Relaxed structures from a DFT study of Ba on Sn's site in Zn2SnO4 (P4122)

They can include metastable forms and reference structures, such as a clean host or a free molecule. Learned potentials proposed many of the starting structures, and made any amorphous part.

A periodic cell (BaO64Sn15Zn32), relaxed in r2SCAN with forces of up to 0.21 eV/Å left:
112
Lattice="6.133 6.133 -8.6148 6.133 -6.133 -8.6148 -6.133 6.133 -8.6148" pbc="T T T"
Zn 4.745 6.16 -23.699
O 6.029 4.574 -23.592
O 4.538 3.237 -21.624
O 4.555 6.098 -21.594
O 7.697 3.218 -21.472
Zn 6.112 4.775 -21.524
O 2.937 4.568 -19.463
O 6.192 4.589 -19.455
Sn 7.555 3.081 -19.406
O 6.165 1.577 -19.337
O 9.041 1.6 -19.312
O 2.943 7.726 -19.293
Zn 4.59 4.547 -18.29
O 7.747 0.086 -17.293
O 1.407 2.975 -17.343
O 7.731 2.967 -17.335
O 1.556 6.183 -17.29
O 1.575 9.023 -17.31
O 10.656 0.087 -17.174
Ba 3.067 0.942 -17.235
Zn 6.178 1.453 -17.205
Sn 9.202 1.487 -17.232
O 4.578 6.183 -17.175
Sn 3.068 7.532 -17.231
O 4.729 2.979 -17.128
Zn 1.543 4.544 -16.18
Zn 1.444 10.61 -16.137
O 9.357 1.6 -15.153
O 3.192 7.724 -15.172
O -0.031 1.578 -15.13
O 6.154 1.632 -15.098
Sn -1.423 3.079 -15.064
Sn 4.698 3.086 -15.095
Zn -1.39 6.143 -15.087
Zn 4.77 6.158 -15.075
O -0.079 7.719 -15.133
Sn -1.473 9.206 -15.069
O 6.102 -1.582 -14.961
O 9.323 -1.555 -14.991
O 3.16 -1.54 -15.046
O -0.059 4.587 -15.014
O 3.195 4.567 -15.005
O 6.08 4.595 -15.021
Zn 4.911 0.072 -14.927
O 3.362 1.555 -14.827
Zn 1.592 1.589 -13.978
Zn 7.744 1.591 -13.962
Zn 1.547 7.699 -14.011
O 4.509 -2.91 -13.048
O -1.565 3.219 -12.996
O 4.603 3.264 -12.99
Zn 6.131 4.702 -12.975
O -1.55 6.086 -12.986
O 4.572 6.098 -12.999
O 7.664 -2.867 -12.865
Sn 3.047 -1.415 -12.947
Zn 6.137 -1.428 -12.879
Sn 9.184 -1.406 -12.919
O 4.602 -0.098 -12.906
O 1.552 -0.047 -12.866
O 7.694 -0.032 -12.856
Sn -3.048 4.72 -12.903
Sn 3.082 4.723 -12.935
Zn 0.023 4.774 -12.945
O 1.58 6.096 -12.872
O 1.594 3.235 -12.844
O 7.757 3.225 -12.805
Zn 4.603 1.591 -11.869
Zn -1.591 7.723 -11.875
Zn 4.519 7.72 -11.892
Zn -1.544 1.568 -11.841
O -3.363 7.687 -11.028
O 2.92 -1.565 -10.87
O 0.108 4.572 -10.878
O 2.946 4.579 -10.863
O 6.161 4.551 -10.891
O 6.111 -4.502 -10.757
Sn 7.569 -3.049 -10.761
O 6.188 -1.538 -10.833
Zn 1.394 0.011 -10.766
Zn 7.501 0.026 -10.777
Sn 1.479 3.072 -10.784
Sn 7.593 3.097 -10.751
O -3.156 4.591 -10.805
Zn 1.391 6.159 -10.767
O 0.081 1.586 -10.718
O 2.955 1.588 -10.695
O 6.205 1.603 -10.713
Zn 4.57 -1.54 -9.709
Zn -1.44 4.475 -9.719
Zn 4.577 4.607 -9.686
O -5.07 5.899 -8.834
O 1.575 0.076 -8.671
O 1.58 2.953 -8.711
Zn 6.09 -4.677 -8.648
O 4.558 0.076 -8.567
Zn 0.007 1.379 -8.616
Zn 6.127 1.379 -8.619
Sn 3.067 1.46 -8.622
O 4.534 -3.163 -8.52
O -1.571 2.89 -8.543
O 4.554 2.952 -8.525
O -1.062 5.896 -8.402
Zn 1.565 -1.541 -7.531
Zn 1.555 4.608 -7.549
O -0.069 1.603 -6.522
O 3.181 1.589 -6.546
Sn -1.462 3.093 -6.488
O 3.213 -1.565 -6.367
Zn 1.535 1.59 -5.368
O 1.532 -0.097 -4.33
Zn 1.219 0.07 -2.309

A periodic cell (BaO64Sn15Zn32, charge +2), relaxed in r2SCAN with forces of up to 0.18 eV/Å left:
112
Lattice="6.133 6.133 -8.6148 6.133 -6.133 -8.6148 -6.133 6.133 -8.6148" pbc="T T T"
Zn 4.72 6.143 -23.685
O 6.01 4.548 -23.605
O 4.482 3.211 -21.637
O 4.505 6.063 -21.603
O 7.698 3.177 -21.475
Zn 6.063 4.783 -21.501
Zn 4.584 7.655 -20.505
O 6.157 4.543 -19.451
O 2.934 4.582 -19.526
Sn 7.516 3.045 -19.401
O 6.136 1.53 -19.303
O 9.049 1.597 -19.315
O 2.928 7.733 -19.322
Zn 4.543 4.426 -18.279
O 1.679 3.36 -17.397
O 7.718 0.118 -17.324
Ba 3.194 0.395 -17.294
O 7.734 2.963 -17.333
O 1.5 6.212 -17.319
Sn 3.064 7.447 -17.27
O 1.628 9.033 -17.316
O 10.701 0.071 -17.189
Sn 9.192 1.481 -17.236
O 4.639 2.781 -17.187
O 4.556 6.102 -17.186
Zn 6.226 1.522 -17.128
O 1.469 2.04 -16.812
Zn 1.524 4.756 -16.022
Zn 1.464 9.995 -15.695
O 9.32 1.591 -15.172
Sn 4.593 3.072 -15.188
O -0.045 7.746 -15.15
O 3.14 7.71 -15.185
O 6.145 1.671 -15.091
O 6.027 4.549 -15.101
Zn -1.396 6.131 -15.09
Zn 4.774 6.125 -15.08
Sn -1.501 9.178 -15.066
Sn -1.423 3.048 -15.026
O -0.085 4.583 -14.978
O 3.191 4.608 -14.974
O -0.157 1.511 -14.913
O 3.334 1.493 -14.898
Zn 4.861 0.275 -14.67
Zn 1.581 1.563 -14.034
Zn 7.736 1.609 -13.967
Zn 1.526 7.624 -13.953
O 4.578 -2.88 -13.069
Zn 6.15 4.643 -13.066
Sn 9.138 -1.409 -12.968
O -1.591 3.228 -12.953
O 4.617 3.25 -13.021
O -1.547 6.093 -12.99
O 4.618 6.088 -12.978
O 7.605 -2.862 -12.929
Sn 3.023 -1.435 -12.893
O 1.534 -0.082 -12.854
O 7.61 -0.062 -12.916
O 1.629 3.22 -12.858
Sn -3.037 4.732 -12.929
Sn 3.119 4.71 -12.9
Zn 0.03 4.756 -12.932
Zn 6.084 -1.439 -12.758
O 4.588 -0.124 -12.812
O 7.73 3.256 -12.807
O 1.597 6.06 -12.832
Zn -1.613 7.716 -11.86
Zn 4.494 7.723 -11.91
Zn 4.59 1.636 -11.845
O 0.141 4.54 -10.861
O -3.399 7.623 -10.944
O 6.109 -4.44 -10.757
Sn 7.63 -3.041 -10.805
O 2.91 -1.619 -10.847
O 6.212 -1.557 -10.777
Zn 1.336 -0.028 -10.768
Zn 7.484 0.042 -10.809
Sn 1.507 3.021 -10.823
O 2.979 4.536 -10.838
O -3.116 4.577 -10.81
Zn 1.38 6.148 -10.762
O 2.953 1.529 -10.713
O 0.048 1.591 -10.721
O 6.208 1.652 -10.727
Sn 7.602 3.131 -10.75
O 6.315 4.708 -10.705
Zn -1.421 4.002 -9.988
Zn 4.567 -1.551 -9.697
Zn 4.61 4.568 -9.697
Zn 5.916 -4.694 -8.764
O 1.599 2.901 -8.75
O 1.565 0.043 -8.686
Zn 6.096 1.393 -8.659
O 4.568 0.055 -8.56
Zn -0.005 1.299 -8.629
Sn 3.065 1.407 -8.646
O -1.601 2.783 -8.551
O 4.559 -3.186 -8.507
O 4.551 2.927 -8.534
O -0.875 5.407 -7.851
Zn 1.73 4.58 -7.744
Zn 1.557 -1.557 -7.525
O -0.102 4.602 -6.83
O 3.184 1.56 -6.572
O -0.094 1.609 -6.544
Sn -1.51 3.044 -6.502
O 3.216 -1.599 -6.379
O -2.993 4.511 -6.367
O 3.183 4.568 -6.423
Zn 1.537 1.604 -5.453
O 1.532 -0.105 -4.467
Zn 1.163 0.204 -2.584

A periodic cell (BaO64Sn15Zn32, charge +2, atomic moments summing to 1.8 μB), relaxed in r2SCAN with forces of up to 0.25 eV/Å left:
112
Lattice="6.133 6.133 -8.6148 6.133 -6.133 -8.6148 -6.133 6.133 -8.6148" pbc="T T T"
Zn 4.729 6.144 -23.703
O 6.057 4.557 -23.627
O 4.5 3.214 -21.619
O 4.575 6.105 -21.62
O 7.73 3.176 -21.481
Zn 6.109 4.783 -21.514
O 2.965 4.577 -19.515
O 6.197 4.564 -19.473
Sn 7.539 3.053 -19.394
O 9.038 1.568 -19.278
O 2.943 7.738 -19.335
Zn 4.606 4.499 -18.285
O 1.773 3.427 -17.377
Zn 5.927 1.376 -17.337
O 7.673 2.945 -17.339
O 1.55 6.268 -17.319
Sn 3.118 7.54 -17.292
O 1.669 9.088 -17.311
O 10.675 0.103 -17.18
Sn 9.071 1.445 -17.176
O 4.598 2.89 -17.223
O 4.576 6.156 -17.187
Ba 2.361 -0.036 -17.006
O 1.351 2.342 -16.679
Zn 7.685 4.556 -16.151
Zn 1.579 4.904 -15.957
Zn 1.451 9.593 -15.446
O 6.108 1.583 -15.169
Sn 4.612 2.991 -15.223
O 3.143 7.735 -15.187
O -0.098 1.521 -15.055
O 9.322 1.593 -15.14
Sn -1.431 3.067 -15.052
O 6.031 4.505 -15.107
Zn 4.786 6.083 -15.101
Zn -1.39 6.15 -15.076
O 0.048 7.83 -15.135
Sn -1.495 9.21 -15.061
O 6.056 -1.566 -14.999
O 9.322 -1.541 -15.03
Zn 4.869 0.045 -15.026
O 3.3 1.4 -15.009
O -0.065 4.599 -14.999
O 3.216 4.57 -14.964
Zn 1.606 1.549 -13.97
Zn 7.661 1.596 -13.992
Zn 1.59 7.57 -13.86
O 4.634 3.19 -13.058
Zn 6.172 4.618 -13.103
O 4.564 -2.942 -13.015
Sn 9.199 -1.368 -12.957
O 4.626 -0.099 -12.985
O -1.547 3.212 -12.99
O -1.532 6.107 -12.993
O 4.639 6.053 -12.965
O 7.696 -2.894 -12.927
Sn 3.083 -1.437 -12.898
Zn 6.155 -1.434 -12.894
O 1.578 -0.09 -12.863
O 7.678 -0.033 -12.877
Sn 3.159 4.65 -12.892
Sn -3.003 4.716 -12.921
Zn 0.028 4.735 -12.918
O 1.642 3.184 -12.849
O 7.732 3.251 -12.816
O 1.626 5.997 -12.826
Zn -1.522 1.561 -11.852
Zn 4.611 1.572 -11.899
Zn 4.469 7.689 -11.893
Zn -1.663 7.693 -11.789
Sn 7.681 -3.062 -10.86
O 2.945 -1.602 -10.854
O 0.139 4.527 -10.878
O 6.141 -4.446 -10.751
O 6.238 -1.579 -10.828
Zn 1.392 -0.03 -10.764
Zn 7.507 0.039 -10.805
Sn 1.498 3.026 -10.791
Sn 7.615 3.133 -10.751
O 2.997 4.514 -10.835
O -3.12 4.582 -10.828
Zn 1.396 6.113 -10.754
O -3.405 7.567 -10.781
O 0.037 7.673 -10.776
O 2.982 1.543 -10.705
O 0.094 1.554 -10.723
O 6.218 1.648 -10.736
O 6.335 4.72 -10.654
Zn 4.585 -1.52 -9.712
Zn -1.388 4.431 -9.736
Zn 4.605 4.58 -9.674
Zn 5.789 -4.577 -8.853
O 1.599 0.046 -8.673
Zn 6.119 1.419 -8.675
O 1.605 2.913 -8.709
O 1.508 6.186 -8.694
Zn 0.025 1.333 -8.636
Sn 3.092 1.419 -8.641
O 4.479 -3.151 -8.516
O 4.613 0.07 -8.549
O -1.532 2.868 -8.532
O 4.582 2.93 -8.525
O -1.354 5.9 -8.432
Zn 1.526 4.58 -7.588
O 3.236 1.557 -6.565
O -0.072 1.547 -6.533
Sn -1.433 3.034 -6.467
O 3.223 -1.59 -6.377
O -3.005 4.441 -6.363
Zn 1.57 1.592 -5.48
O 1.561 -0.112 -4.486
Zn 1.193 0.186 -2.621

A periodic cell (BaO64Sn15Zn32, charge +4), relaxed in r2SCAN with forces of up to 0.34 eV/Å left:
112
Lattice="6.133 6.133 -8.6148 6.133 -6.133 -8.6148 -6.133 6.133 -8.6148" pbc="T T T"
Zn 4.673 6.112 -23.695
O 6.007 4.548 -23.59
O 4.464 3.213 -21.621
O 4.506 6.089 -21.639
O 7.712 3.175 -21.477
Zn 6.06 4.782 -21.497
Zn 4.583 7.667 -20.476
O 6.173 4.548 -19.465
O 2.95 4.583 -19.513
Sn 7.534 3.052 -19.401
O 6.145 1.53 -19.296
O 9.063 1.597 -19.312
O 2.921 7.7 -19.328
Zn 4.587 4.463 -18.29
O 7.691 0.126 -17.338
O 7.699 2.953 -17.335
O 1.919 3.331 -17.331
O 1.503 6.225 -17.303
Sn 3.079 7.456 -17.275
O 1.647 9.042 -17.315
O 10.703 0.085 -17.174
Ba 2.883 0.245 -17.201
Zn 6.144 1.472 -17.213
Sn 9.166 1.486 -17.231
O 4.571 2.762 -17.223
O 4.566 6.104 -17.168
O 1.404 2.284 -16.565
Zn 1.539 4.835 -15.979
Zn 1.447 9.871 -15.617
O 6.104 1.617 -15.173
O 9.311 1.58 -15.166
Sn 4.59 3.066 -15.208
O 3.138 7.733 -15.183
O -0.149 1.476 -15.052
O 6.026 4.528 -15.116
Zn -1.392 6.142 -15.085
Zn 4.801 6.139 -15.073
O -0.02 7.768 -15.143
Sn -1.504 9.174 -15.052
O 9.299 -1.549 -15.04
Sn -1.456 3.056 -15.033
O -0.081 4.566 -14.993
O 3.205 4.605 -14.971
O 3.323 1.457 -14.935
Zn 4.86 0.226 -14.673
Zn 1.563 1.55 -13.997
Zn 7.702 1.598 -13.99
Zn 1.541 7.609 -13.934
O 4.607 -2.87 -13.07
O 4.624 3.216 -13.056
Zn 6.168 4.607 -13.078
Sn 9.133 -1.4 -12.961
O -1.57 3.206 -12.98
O -1.532 6.09 -12.99
O 4.649 6.079 -12.97
O 7.609 -2.873 -12.905
Sn 3.026 -1.44 -12.889
O 1.537 -0.084 -12.866
O 7.579 -0.081 -12.927
O 1.644 3.201 -12.88
Sn -3.023 4.72 -12.919
Zn 0.04 4.74 -12.948
Sn 3.142 4.698 -12.896
O 4.593 -0.125 -12.807
O 7.738 3.237 -12.818
O 1.613 6.044 -12.837
Zn 6.073 -1.454 -12.673
Zn 4.516 7.714 -11.893
Zn 4.596 1.636 -11.819
Zn -1.619 7.696 -11.836
O 0.162 4.536 -10.907
O -3.385 7.573 -10.88
Sn 7.687 -3.065 -10.814
O 2.924 -1.614 -10.845
Zn 1.363 -0.025 -10.761
Zn 7.493 0.041 -10.791
Sn 1.511 3.016 -10.833
Sn 7.619 3.12 -10.755
O 2.993 4.531 -10.843
O -3.095 4.562 -10.812
Zn 1.41 6.129 -10.782
O 6.153 -4.451 -10.674
O 6.254 -1.601 -10.694
O 2.96 1.534 -10.705
O 0.068 1.572 -10.737
O 6.217 1.643 -10.721
O 6.323 4.694 -10.711
Zn -1.371 4.134 -9.898
Zn 4.554 -1.526 -9.67
Zn 4.622 4.565 -9.691
Zn 5.893 -4.634 -8.733
O 1.566 0.058 -8.679
Zn 6.099 1.418 -8.657
O 1.594 2.923 -8.749
Zn -0.002 1.323 -8.646
Sn 3.065 1.424 -8.637
O -1.584 2.776 -8.562
O 4.536 -3.173 -8.501
O 4.577 0.074 -8.545
O 4.556 2.935 -8.52
O -0.948 5.445 -8.186
Zn 1.704 4.593 -7.747
Zn 1.564 -1.547 -7.536
O -0.271 4.777 -7.026
O 3.188 1.566 -6.563
O -0.082 1.645 -6.544
Sn -1.509 3.055 -6.515
O 3.214 -1.588 -6.375
O -2.989 4.528 -6.373
Zn 1.543 1.596 -5.458
O 1.539 -0.118 -4.479
Zn 1.153 0.182 -2.616

A periodic cell (BaO64Sn15Zn32, charge -1, atomic moments summing to 0.9 μB), relaxed in r2SCAN with forces of up to 0.13 eV/Å left:
112
Lattice="6.133 6.133 -8.6148 6.133 -6.133 -8.6148 -6.133 6.133 -8.6148" pbc="T T T"
Zn 4.75 6.155 -23.701
O 6.023 4.563 -23.589
O 4.538 3.229 -21.625
O 4.553 6.094 -21.593
O 7.698 3.215 -21.473
Zn 6.109 4.77 -21.523
O 2.939 4.566 -19.463
O 6.169 1.575 -19.35
Sn 7.547 3.078 -19.404
O 6.189 4.585 -19.449
O 9.037 1.601 -19.312
O 2.941 7.725 -19.295
Zn 4.584 4.53 -18.278
O 7.742 0.086 -17.299
O 1.403 2.967 -17.341
O 7.735 2.964 -17.332
O 1.556 6.181 -17.287
O 1.573 9.013 -17.309
O 10.653 0.086 -17.166
Ba 3.061 0.933 -17.232
Zn 6.165 1.451 -17.207
Sn 9.198 1.474 -17.231
O 4.576 6.182 -17.179
Sn 3.066 7.527 -17.234
O 4.727 2.966 -17.124
Zn 1.547 4.53 -16.187
Zn 1.44 10.597 -16.129
O 9.36 1.601 -15.152
O 3.191 7.725 -15.172
O -0.036 1.575 -15.116
O 6.158 1.624 -15.09
Sn -1.414 3.077 -15.061
Sn 4.688 3.068 -15.096
Zn -1.39 6.134 -15.084
Zn 4.765 6.143 -15.08
O -0.082 7.715 -15.133
Sn -1.477 9.204 -15.067
O 3.158 -1.551 -15.044
O 6.103 -1.599 -14.952
O 9.313 -1.561 -14.993
O -0.058 4.585 -15.017
O 3.193 4.566 -15.002
O 6.074 4.582 -15.023
Zn 4.911 0.064 -14.935
O 3.362 1.545 -14.83
Zn 1.603 1.583 -13.983
Zn 7.745 1.584 -13.962
Zn 1.546 7.696 -14.01
O 4.497 -2.919 -13.044
O -1.566 3.215 -12.993
O 4.596 3.263 -12.99
Zn 6.126 4.715 -12.97
O -1.547 6.08 -12.99
O 4.563 6.1 -13
O 7.669 -2.87 -12.86
Sn 3.044 -1.41 -12.949
Zn 6.138 -1.42 -12.88
Sn 9.185 -1.414 -12.917
O 1.546 -0.052 -12.861
O 4.596 -0.1 -12.899
O 7.7 -0.033 -12.851
Sn -3.046 4.723 -12.902
Sn 3.079 4.718 -12.932
Zn 0.025 4.77 -12.943
O 1.58 6.095 -12.872
O 1.593 3.229 -12.84
O 7.767 3.215 -12.808
Zn 4.599 1.593 -11.878
Zn -1.604 7.716 -11.867
Zn 4.517 7.716 -11.888
Zn -1.545 1.564 -11.84
O -3.361 7.677 -11.019
O 2.92 -1.574 -10.869
O 6.161 4.533 -10.899
O 0.108 4.563 -10.877
O 2.951 4.573 -10.857
O 6.106 -4.51 -10.763
Sn 7.578 -3.068 -10.754
O 6.191 -1.553 -10.828
Zn 1.39 0.001 -10.766
Zn 7.499 0.008 -10.77
Sn 1.476 3.072 -10.783
O -3.161 4.582 -10.808
Zn 1.383 6.155 -10.764
O 0.082 1.582 -10.717
O 2.952 1.584 -10.691
O 6.203 1.588 -10.716
Sn 7.584 3.091 -10.749
Zn 4.575 -1.552 -9.712
Zn -1.443 4.466 -9.725
Zn 4.599 4.615 -9.683
O -5.092 5.881 -8.814
O 1.575 0.068 -8.669
O 1.581 2.947 -8.709
Zn 6.097 -4.682 -8.648
O 4.557 0.068 -8.567
Zn 0.005 1.37 -8.614
Zn 6.128 1.37 -8.619
Sn 3.066 1.45 -8.618
O 4.529 -3.17 -8.519
O -1.574 2.882 -8.544
O 4.552 2.946 -8.526
O -1.046 5.882 -8.423
Zn 1.532 4.615 -7.553
Zn 1.557 -1.551 -7.523
O -0.071 1.589 -6.519
O 3.18 1.584 -6.545
Sn -1.453 3.092 -6.488
O 3.213 -1.575 -6.366
Zn 1.533 1.593 -5.356
O 1.536 -0.099 -4.337
Zn 1.223 0.063 -2.299

A periodic cell (BaO64Sn15Zn32, charge +1, atomic moments summing to 0.9 μB), relaxed in r2SCAN with forces of up to 0.46 eV/Å left:
112
Lattice="6.133 6.133 -8.6148 6.133 -6.133 -8.6148 -6.133 6.133 -8.6148" pbc="T T T"
Zn 4.722 6.13 -23.703
O 4.51 3.203 -21.623
O 4.566 6.089 -21.613
O 7.731 3.185 -21.483
Zn 6.113 4.784 -21.517
O 2.974 4.589 -19.519
O 6.199 4.564 -19.471
Sn 7.54 3.049 -19.4
O 9.045 1.567 -19.284
O 2.943 7.744 -19.329
Zn 4.602 4.516 -18.288
O 1.896 3.439 -17.397
Zn 5.904 1.358 -17.346
O 7.672 2.94 -17.347
O 1.551 6.278 -17.311
Sn 3.12 7.551 -17.283
O 1.654 9.092 -17.321
O 10.685 0.115 -17.187
Sn 9.073 1.443 -17.187
O 4.593 2.915 -17.225
O 4.574 6.169 -17.186
Ba 2.402 0.022 -16.997
O 1.321 2.426 -16.632
Zn 7.675 4.548 -16.16
Zn 1.574 4.884 -15.973
Zn 1.471 9.63 -15.461
O 6.11 1.597 -15.168
Sn 4.599 2.987 -15.216
O 3.139 7.757 -15.185
Zn 4.905 0.034 -15.052
O 9.31 1.587 -15.149
O 6.024 4.5 -15.105
Zn -1.386 6.142 -15.086
Zn 4.783 6.081 -15.099
O 0.043 7.816 -15.135
Sn -1.493 9.199 -15.055
O 9.326 -1.552 -15.03
O 3.282 1.438 -14.992
O -0.124 1.503 -15.039
Sn -1.434 3.055 -15.049
O -0.073 4.593 -15.004
O 3.216 4.587 -14.963
O -0.078 10.677 -15.012
Zn 1.593 1.565 -13.989
Zn 7.656 1.582 -13.991
Zn 1.592 7.574 -13.861
Zn 6.162 4.615 -13.093
O 4.555 -2.954 -13.006
Sn 9.195 -1.389 -12.957
O -1.56 3.212 -12.993
O 4.623 3.197 -13.05
O 4.632 6.048 -12.96
O -1.543 6.092 -13.001
O 7.72 -2.918 -12.9
Sn 3.097 -1.427 -12.901
Zn 6.153 -1.434 -12.894
O 1.578 -0.088 -12.865
O 4.625 -0.108 -12.949
O 7.685 -0.041 -12.869
Sn -3.022 4.708 -12.927
Zn 0.024 4.732 -12.921
Sn 3.148 4.653 -12.893
O 1.632 3.192 -12.844
O 7.726 3.24 -12.829
O 1.621 6 -12.828
Zn -1.529 1.555 -11.859
Zn 4.61 1.564 -11.906
Zn 4.494 7.682 -11.883
Zn -1.657 7.681 -11.791
O 2.938 -1.607 -10.851
O 0.135 4.522 -10.884
Sn 7.699 -3.067 -10.843
O 6.257 -1.599 -10.798
Zn 1.391 -0.029 -10.769
Zn 7.508 0.03 -10.796
Sn 1.492 3.024 -10.79
Sn 7.609 3.133 -10.77
O 2.994 4.512 -10.837
O -3.144 4.585 -10.843
Zn 1.391 6.109 -10.754
O -3.39 7.56 -10.799
O 0.044 7.672 -10.786
O 6.158 -4.461 -10.72
O 2.976 1.544 -10.705
O 0.088 1.552 -10.729
O 6.218 1.645 -10.734
O 6.311 4.709 -10.694
Zn 4.59 -1.534 -9.722
Zn -1.397 4.472 -9.732
Zn 4.604 4.586 -9.672
Zn 5.818 -4.556 -8.806
O 1.592 0.048 -8.674
Zn 6.117 1.419 -8.673
O 1.605 2.909 -8.714
O 1.517 6.181 -8.7
O 4.605 0.068 -8.559
Zn 0.019 1.347 -8.634
Sn 3.086 1.419 -8.643
O 4.47 -3.154 -8.511
O -1.535 2.875 -8.531
O 4.578 2.929 -8.522
O -1.379 5.922 -8.474
Zn 1.514 4.58 -7.582
O 3.231 1.551 -6.57
O -0.077 1.531 -6.534
Sn -1.413 3.049 -6.461
O 3.217 -1.595 -6.384
O -2.993 4.447 -6.356
O -0.029 4.517 -6.355
Zn 1.561 1.596 -5.473
O 1.552 -0.115 -4.489
Zn 1.215 0.174 -2.615

A periodic cell (BaO64Sn15Zn32, charge +3, atomic moments summing to 0.9 μB), relaxed in r2SCAN with forces of up to 0.20 eV/Å left:
112
Lattice="6.133 6.133 -8.6148 6.133 -6.133 -8.6148 -6.133 6.133 -8.6148" pbc="T T T"
Zn 4.709 6.127 -23.7
O 6.005 4.544 -23.591
O 4.464 3.208 -21.618
O 4.514 6.089 -21.627
O 7.712 3.169 -21.479
Zn 6.057 4.781 -21.491
Zn 4.592 7.668 -20.48
O 6.17 4.539 -19.456
O 2.95 4.571 -19.521
Sn 7.53 3.041 -19.4
O 6.152 1.525 -19.322
O 9.065 1.593 -19.312
O 2.92 7.704 -19.333
Zn 4.59 4.431 -18.268
O 1.859 3.368 -17.359
O 7.704 0.108 -17.338
O 7.706 2.949 -17.332
O 1.506 6.224 -17.314
Sn 3.078 7.456 -17.281
O 1.645 9.032 -17.311
O 10.705 0.079 -17.187
Ba 2.904 0.311 -17.172
Zn 6.142 1.462 -17.205
Sn 9.164 1.475 -17.224
O 4.575 2.756 -17.203
O 4.563 6.097 -17.177
O 1.366 2.322 -16.609
Zn 1.552 4.859 -15.961
Zn 1.441 9.871 -15.622
O 9.329 1.582 -15.162
Sn 4.603 3.063 -15.201
O 3.137 7.72 -15.191
O 6.137 1.64 -15.141
O 6.033 4.536 -15.112
Zn -1.397 6.137 -15.086
Zn 4.796 6.127 -15.083
O -0.03 7.765 -15.147
Sn -1.512 9.177 -15.056
O -0.117 1.498 -15.033
Sn -1.43 3.055 -15.032
O -0.076 4.58 -14.995
O 3.21 4.602 -14.968
O 3.333 1.456 -14.931
Zn 4.902 0.255 -14.642
Zn 1.587 1.55 -13.988
Zn 7.726 1.607 -13.978
Zn 1.534 7.61 -13.94
O 4.6 -2.873 -13.08
Zn 6.17 4.617 -13.081
Sn 9.145 -1.388 -12.971
O -1.564 3.209 -12.975
O 4.632 3.226 -13.04
O -1.535 6.099 -12.995
O 4.645 6.082 -12.979
O 7.613 -2.87 -12.925
Sn 3.02 -1.437 -12.895
O 1.531 -0.086 -12.858
O 7.586 -0.076 -12.924
O 1.644 3.204 -12.872
Sn -3.011 4.724 -12.917
Sn 3.144 4.696 -12.897
Zn 0.038 4.754 -12.939
O 4.588 -0.127 -12.786
O 7.747 3.245 -12.805
O 1.617 6.045 -12.844
Zn 6.073 -1.451 -12.692
Zn 4.497 7.712 -11.911
Zn 4.591 1.643 -11.823
Zn -1.623 7.694 -11.826
O 2.92 -1.621 -10.851
O 0.153 4.536 -10.897
O -3.391 7.577 -10.853
Sn 7.674 -3.066 -10.837
Zn 1.36 -0.036 -10.759
Zn 7.492 0.036 -10.798
Sn 1.5 3.017 -10.828
O 2.989 4.524 -10.843
O -3.102 4.575 -10.805
Zn 1.401 6.129 -10.776
O 6.146 -4.452 -10.719
O 6.244 -1.599 -10.713
O 2.954 1.533 -10.704
O 0.069 1.565 -10.732
O 6.219 1.645 -10.723
Sn 7.618 3.127 -10.74
O 6.322 4.695 -10.695
Zn -1.383 4.158 -9.884
Zn 4.55 -1.536 -9.68
Zn 4.613 4.564 -9.693
Zn 5.88 -4.644 -8.784
O 1.567 0.046 -8.677
Zn 6.093 1.401 -8.661
O 1.588 2.912 -8.746
O 4.571 0.063 -8.551
Zn -0.005 1.309 -8.646
Sn 3.063 1.416 -8.635
O -1.586 2.776 -8.571
O 4.54 -3.177 -8.506
O 4.55 2.931 -8.524
O -0.972 5.454 -8.172
Zn 1.693 4.588 -7.737
Zn 1.567 -1.56 -7.529
O -0.285 4.765 -7.027
O 3.187 1.559 -6.566
O -0.085 1.64 -6.548
Sn -1.521 3.047 -6.528
O 3.22 -1.599 -6.372
O -3.005 4.519 -6.379
O 3.161 4.572 -6.425
Zn 1.541 1.592 -5.463
O 1.547 -0.112 -4.472
Zn 1.169 0.174 -2.598
